When monoclinic KAsS2 (space group C2/c) is calculated with HSE06, the calculated VBM–CBM gap is 2.5 eV.
We ran r²SCAN with independent particles and HSE06's gap, where absorption reaches 1 per μm on tetragonal Ca2ZnMoN4 (space group I-4) (remark: by direct transitions alone, 0.33 eV above the indirect gap) and found that its threshold energy hν for an absorption coefficient of 1 per micron is 3.79 eV.
When tetragonal SrZnAsF (space group P4/nmm) is calculated with r2SCAN, the ΔEf is -2.1 eV per atom.
When trigonal Na3AlF6 (space group P-31c) is calculated with HSE06, the calculated minimum direct band gap is 9.25 eV.
We ran r2SCAN on orthorhombic Zr4Nb5MoAl2 (space group Amm2) (remark: the magnetic order is undecided) and found that its maximum atomic magnetic moment μ_max is 0.08 Bohr magnetons, its magnetisation μ0M is 0.03 T, its unsigned degree of spin polarisation at EF is 2 % and its FM stabilisation energy against the most favourable competing order is 0.0 meV per magnetic atom.
We ran HSE06 on tetragonal CuInSi2P4 (space group I-4) and found that its calculated VBM–CBM gap is 1.7 eV.
We ran r2SCAN on orthorhombic RbNbO2Cl2 (space group Amm2) and found that its calculated minimum direct band gap is 3.68 eV.
When tetragonal LiSr2CuH6 (space group P4/mmm) is calculated with r2SCAN, the mean atomic volume is 11 Å3/atom.